tetragonal (P42/nmc) HfO2 with Y on 6.25% of the cation sites, Gd on 6.25% of the cation sites and compensating vacancies on 3.12% of the O sites, stress-free, one quasi-random Hf28Y2Gd2O62 cell by r2SCAN+rVV10 (remark: this method missed its lab check; the tetragonal cell is distorted, and is tetragonal only on average) -> direction-averaged clamped-strain static permittivity 29.3, smallest principal value of ε_r^S (static) 25.8, intermediate principal clamped static permittivity ε^S 30.4, highest principal static k value at fixed strain 31.6
Al(111) with 8.2 H/nm² on the terrace, etch step *AlH2 + *H → AlH3(g) (the Al is an adatom, and takes H from the terrace), 1.10 nm² surface cell by r2SCAN+rVV10 (remark: not checked against measurements; a higher saddle may lie on the way; other bonds change too) -> activation energy barrier 0.09 eV, reverse activation energy from the adsorbed products 0.16 eV, max_(i<j) (E_j − E_i) along the reaction path, including desorption 0.77 eV
dried a-SiO₂ substrate with strained Si exposed at the surface and free OH at 1.4 groups/nm², reaction Ru(tmm)(CO)3 → Ru(tmm)(CO)2* + CO (Ru(tmm)(CO)3 = tricarbonyl(trimethylenemethane)ruthenium) at a full inhibitor layer of aniline (bound by aniline → C6H6N* + H*; 1.4 per nm²), less one molecule per cell,, 10 Pa gas pressure, 1.45 nm² cell by transition-state theory on HSE06-D3(BJ)//r2SCAN+rVV10 (remark: not checked against measurements; an unconfirmed saddle; one patch of a glass that a learned potential made; the slab has a lower form; with estimated vibrations) -> log10 of the first-order rate constant for reaction of the adsorbed species, in s⁻¹, at 250 °C -5.1
gaseous Hdmap, name: 1-dimethylamino-2-propanol by ωB97M-V without VV10//ωB97X-D3(BJ) -> permanent electric dipole moment 2.53 D, electronic contribution to the mean static polarizability 11.9 Å^3
gas-phase dissociation CuH(hfac)⁺ (rearranged) → Cu(hfac) + H⁺, hfac: hexafluoroacetylacetonato by ωB97M-V//ωB97X-D3(BJ) (remark: not checked against measurements) -> ΔE of dissociation at 0 K 8.01 eV
aqueous equilibrium H2P2O7²⁻ ⇌ HP2O7³⁻ + H⁺, ligand, in any protonation state: pyrophosphate by ωB97M-V/SMD//B3LYP-D4 with no outer waters and a literature proton hydration energy (remark: this method missed its lab check; the method's mean absolute error on like measurements is 3.0 log units) -> pK_a at 25 °C 9.9, standard Gibbs free energy of reaction at 25 °C 56.5 kJ mol⁻¹
InGaZnO₄ in a low-density amorphous state at 5.53 g/cm³, In atom (bonded to 5 O; 3.89 Å from the defect) at an O vacancy holding one H (charge +1; as H on metal; the missing O was bonded to 1 Ga and 2 Zn; nearest metals Ga at 1.7 Å, Zn at 2.0 Å, Ga at 3.0 Å, Zn at 3.1 Å and Ga at 3.7 Å) by r2SCAN meta-GGA (remark: such values missed their lab check, which had only other elements; a learned potential made the glass) -> nuclear quadrupole interaction constant C_Q(¹¹⁵In) 163 MHz, quadrupolar asymmetry parameter η_Q 0.53
gas-phase dissociation SiMeF3⁻ → SiF3 + CH3⁻ by ωB97M-V//ωB97X-D3(BJ) (remark: not checked against measurements; the ion is at best metastable) -> ΔE of dissociation at 0 K 3.43 eV
PCl₃ on the bare tungsten (110) surface, associative (non-dissociative) adsorption at 0.88 nm⁻² by r2SCAN+rVV10 (remark: at best metastable, as a reacted form is lower in r2SCAN+rVV10) -> surface deformation energy 0.16 eV, ΔE_def of the adsorbate 0.54 eV, ΔE_int of the deformed adsorbate and slab -3.30 eV, non-local dispersion part of the adsorption energy -0.54 eV, ΔE_ZPE on adsorption 0.00 eV, maximum harmonic frequency of the adsorbate 495 cm-1
glassy AlN, one Ar atom, lowest-energy interstitial site of one cell, centre 1.99 Å from the nearest pristine host atom, shortest contact with the host Ar···N 2.60 Å by r2SCAN+rVV10 (remark: not checked against measurements; a learned potential made the glass; bonds of the glass change) -> solution energy E_sol (gas-phase reference, negative = bound) 2.20 eV, ZPE correction to the solution energy 0.04 eV
bare C54-TiSi2(001), reaction Ru(tmm)(CO)3 → Ru(CO)3* + tmm* (Ru(tmm)(CO)3 = tricarbonyl(trimethylenemethane)ruthenium) at a full inhibitor layer of pyridine (bound by pyridine → C5H4N* + H*; 3.8 per nm²), less one molecule per cell,, 1.57 nm² cell, gas at 10 Pa by transition-state theory on r2SCAN+rVV10 (remark: not checked against measurements; an upper limit; from a constrained structure, not a true saddle; the final products' energy is unknown; the inhibitors move aside, over an unknown barrier; the slab has a lower form; the true top may be higher; with estimated vibrations) -> log10(r_net / s⁻¹) per site at 150 °C, competing reactions neglected -18.6, log10(r_net / s⁻¹) per site at 250 °C, competing reactions neglected -15.5, log10(r_net / s⁻¹) per site at 350 °C, competing reactions neglected -13.3
tetragonal TaMoN in P4/nmm by RPBE + Boltzmann transport (remark: the same calculation in r2SCAN missed its lab check; the phonons aren't converged; the lattice has imaginary phonons at 295 K in one or more functionals) -> phonon-limited electrical resistivity along a at 673 K 23.5 μΩ·cm, electron-phonon resistivity at 673 K along [001] 154 μΩ·cm, orientationally averaged phonon-limited resistivity at 673 K 32.8 μΩ·cm
IrH(CO)₂/Ir(111) by rev-vdW-DF2 (remark: this method missed its lab check) -> formation energy taking Ir(s), CH₄(g), H₂O(g) and H₂(g) as the reference states 2.36 eV
NH₃* ⟶ NH₂* + H* at the Si-terminated (011) facet of IrSi (lattice constants b < a < c) by rev-vdW-DF2 (remark: not checked against measurements) -> Δ_rE for separately adsorbed species -0.02 eV
cubic Cu₃AsS₄ in P4̄3m, cell and coordinates from the r²SCAN meta-GGA by DFT (PBEsol) -> ρλ at constant λ 34.5 ×10⁻¹⁶ Ω m²
gaseous PdI2, name: palladium diiodide by CCSD(T)//ωB97X-D3(BJ) (remark: not checked against measurements) -> first vertical ionization energy 8.76 eV, adiabatic ionization potential with rearrangement of the cation 8.66 eV, EA_ad 3.77 eV
gas-phase silylation reaction Al(CH₃)₃ + Si₂H₆ → Al(SiH₃)(CH₃)₂ + SiH₃CH₃ by PBE0-D3(BJ)//ωB97X-D3(BJ) (remark: not checked against measurements) -> ΔH_r(T = 298 K) -1.0 kJ mol⁻¹
gas-phase addition of H₂O to MoOCl₄ to form Mo(OH)₂Cl₄ by r2SCAN-D4//ωB97X-D3(BJ) (remark: not checked against measurements) -> H(TS) − H(separated reactants) at 298 K on the singlet (S = 0) surface 90.8 kJ mol⁻¹
gas-phase reaction Hf(CH3)2Cp2 + cyclo[OSiH2OSiH2] → Hf(OSiH2OSiH2(cyclo[CHCHCHCHCH]))(CH3)2Cp, second reactant: a molecular model of a siloxane ring of two Si; surface modeled: silica by r2SCAN-D4//ωB97X-D3(BJ) (remark: not checked against measurements) -> ΔH_r(T = 298 K) -70.6 kJ mol⁻¹
gas-phase dissociation AlCl(OtBu) → Al(OtBu) + Cl by PBE0-D3(BJ)//ωB97X-D3(BJ) (remark: not checked against measurements) -> 0 K bond dissociation energy 3.09 eV
β-Si3N4 in P63/m, Sb on Si's site, in its lowest form at each charge by r2SCAN meta-GGA (remark: not checked against measurements) -> ε(-/+) − E_v 2.19 eV, pressure coefficient of ε(+1/-1) − E_V -2 meV/GPa, pressure derivative of the (+1/-1) level depth below the conduction-band minimum 17 meV/GPa
Zr–O bond cleavage by F⁻ in the zirconium silicate cluster model Zr(OH)₃-OSi(OH)₃ in aqueous solution, 3 additional explicit water molecules, 1 M etchant, pathway in which the metal first binds the incoming group by r2SCAN-D4/SMD//B3LYP-D4 (remark: this method missed its lab check; includes the metal's uptake of water; the metal may hold too few waters; forms with a further bridge, which can be much lower, were left out) -> Gibbs energy ΔG of the post-reactive complex relative to the reactants at infinite separation (25 °C) -31.6 kJ mol⁻¹
SrTiO₃ (perovskite, 8 f.u. cell, 4 Ca in place of Sr), (001) layer, ε_biaxial = +3%, one quasi-random configuration, SG Pm, pseudocubic setting with a ≤ b by r2SCAN+rVV10 (remark: not checked against measurements; the perovskite cell's tilts and polarity may come from its cation order; for one orientation of the dopants; omits the quantum motion that keeps real SrTiO3 non-polar; includes local shifts around the defects) -> polar displacement parallel to a averaged over titanium sites 0.197 Å, average polar shift of Ti in the b direction 0.131 Å, average c-axis polar displacement of titanium atoms 0.000 Å
decomposition of adsorbed Al(CH₃)F₂ to adsorbed AlF₂ and adsorbed CH₃ on Al/Ir-terminated IrAl(110) by RPBE//rev-vdW-DF2 (remark: this method puts whole depositions too far uphill) -> Δ_rE for separately adsorbed species -0.04 eV
gas-phase reaction SiH3OCH(CH2N(CH3)2)(CH3) → SiH3OC(CH2)(CH3) + HN(CH3)2 by r2SCAN-D4//PBE0-D3(BJ) (remark: not checked against measurements) -> ΔH_r(T = 298 K) 65.4 kJ mol⁻¹
the gas-phase ion-pair formation e⁻ + RhHCl2 → RhHCl⁺ (rearranged) + Cl⁻ + e⁻ by ωB97M-V//ωB97X-D3(BJ) (remark: not checked against measurements; unsure, as CCSD(T) disagrees; a ground state's spin is unsure) -> E_th (thermochemical, 0 K) 7.12 eV
Ru in P63/mmc, Pb on Ru's site at the I2 stacking fault on (0001) by r2SCAN meta-GGA -> QTAIM charge of Pb in the site adjacent to the fault plane 0.30 e, nearest-neighbour distance of Pb at the site closest to the fault plane 2.779 Å, Bader charge on Pb in the bulk-like region far from the fault 0.33 e, nearest-neighbor distance of Pb far from the fault 2.743 Å, ΔV_rel at a site remote from the fault plane 8.3 Å^3
the gas-phase dissociation IrCp(PF3) → IrCp + PF3 by r2SCAN-D4//ωB97X-D3(BJ) (remark: not checked against measurements; a ground state's spin is unsure) -> 0 K bond dissociation energy 3.08 eV
amorphous indium zinc oxide with an atomic In:Zn ratio of 2:1, O atom (bonded to 3 In and 1 Zn; 3.38 Å from the defect) at interstitial H (charge -1; as a hydroxyl; nearest metals In at 2.5 Å, Zn at 2.6 Å, In at 2.7 Å, In at 2.9 Å and In at 2.9 Å) by LAK on r2SCAN geometries (remark: such values missed their lab check; a learned potential made the glass; it may ionize in a larger cell; metals trap two of the electrons, and in HSE06 such forms are almost never as stable as charge +1; includes a lasting rearrangement of the glass) -> ¹⁷O quadrupole coupling C_Q (eQV_zz/h) 3.62 MHz
gaseous ZrCl4(NHMe2)⁺, doublet, in loosely held pieces, cation of: tetrachloro(dimethylamine)zirconium by ωB97X-D3(BJ) -> distance between the closest pair of zirconium and chlorine atoms 2.287 Å, interatomic distance d(Zr-N) 4.227 Å
NbO(NH₂)⁺ + NH₂ + 2e⁻ channel in electron ionization of gas-phase NbO(NH₂)₂ by CCSD(T)//ωB97X-D3(BJ) (remark: not checked against measurements; some of this molecule's thresholds have a large triples correction) -> E_th (thermochemical, 0 K) 11.38 eV
diamond cubic elemental silicon in Fd3̄m, oxygen-aluminum pair (Oᵢ–Al_Si), charge -1, C1 but nearly Cs symmetry, atom: the defect's O, with 1 Si and 1 Al as neighbours by r2SCAN meta-GGA -> highest single-atom vibrational wavenumber with all other atoms frozen 1010 cm-1, middle principal Einstein frequency of the atom with the rest of the lattice held fixed 226 cm-1, lowest vibrational wavenumber from the single-atom partial Hessian (all other atoms frozen) 115 cm-1